Hg2WTe2O8 [P-1, triclinic] | HSE06 | static permittivity 11
FeZrTe [F-43m] | r²SCAN | static permittivity 34